Computed values

With PBEsol, with HSE06's band energies, we obtain for the cesium gold telluride CsAuTe (No. 51) (carriers: electrons) a μn from full matrix elements, maximum over axes of 170 cm² V⁻¹ s⁻¹, an n-type weighted mobility μn(md*/m0)^(3/2) of 25 cm² V⁻¹ s⁻¹, an electron momentum scattering time of 17 fs, an absolute value of the Seebeck coefficient S at n = 10¹⁸ cm⁻³ (n-type, same model) of 400 μV K⁻¹, an acoustic-phonon resistivity share ρac/ρ for electrons (nearest 5%) of 5 % and an electron density-of-states effective mass (HSE06) of 0.43 m0.
Calculations on perovskite-type ScRh₃B with r²SCAN yield a G of 104 GPa and a tensile modulus of 269 GPa.
With r²SCAN, we obtain for the lanthanum vanadium oxide La₁₁V₄O₂₆ (No. 2) a G of 41 GPa and a tensile modulus of 106 GPa.
With r²SCAN, we obtain for the palladium gallium silicide Pd₁₄GaSi (No. 123) a theoretical density of 11.25 g cm⁻³, an energy above the lowest-energy combination of other phases of 54 meV/atom, an atomization energy per atom of 4.29 eV atom⁻¹ and a density of states at the Fermi energy of 0.85 per eV per atom.
Calculations on the cesium lead lanthanum fluoride CsPbLaF₆ (No. 143) with PBE0 yield a static k value of 17.6.
Calculations on the bismuth scandium sulfide Bi₃ScS₆ (No. 11) with r²SCAN yield a bulk modulus K of 37 GPa.
Calculations on Al₂SbAs (No. 115) with r²SCAN+rVV10 yield a volume per atom of 25.8 Å³ per atom.
Calculations on the terbium manganese selenide Tb₂MnSe₄ (No. 227) with r²SCAN (remark: 4f moments left out) yield a largest atom-resolved magnetic moment of 4.37 μ_B, a net magnetization of 0.00 T and an energy of the lowest non-ferromagnetic order relative to the ferromagnetic state of -4 meV per magnetic atom.
Calculations on chalcopyrite AgGaSe2 (I-42d) with HSE06 yield a 300 K lattice thermal conductivity (LTC) along a from the Peierls–Boltzmann equation using HSE06 of 1.24 W/m·K, a lattice thermal conductivity along the b axis at 300 K from the Boltzmann transport equation with HSE06 of 1.24 W/m·K, a c-axis lattice thermal conductivity at 300 K from the Boltzmann transport equation with HSE06 of 1.17 W/m·K, a MFP below which phonons contribute 50% of κ_lat at 300 K (HSE06, BTE) of 35.5 nm, a direction-averaged LTC in the isotopically pure limit at 300 K (phonon BTE at the HSE06 level) of 1.23 W/m·K and a proportion of heat-carrying phonon scattering due to 4-phonon interactions at 300 K (Peierls-Boltzmann equation, HSE06 hybrid functional) of 25.0 %. Measurements on it find a thermal conductivity of 1.1 W/(m K) (single crystal, in the basal plane) and a thermal conductivity of 1 W/(m K) (single crystal, along c).
Calculations on WMn₂Ni₉ intermetallic (No. 123) with r²SCAN yield a volume per atom of 11.4 Å³ per atom.
With r²SCAN, we obtain for GeSiS₃(100) surface (No. 14) a valence band maximum below the vacuum level of 6.17 eV.
Calculations on Cu₂HgGeTe₃S (No. 8) with Boltzmann equation in the hybrid HSE06 yield a fraction of the lattice thermal conductivity due to wave-like tunneling at 300 K with the HSE06 hybrid functional of 5.26 % and a HSE06 average phonon linewidth-to-frequency ratio at 300 K of 3.1 %.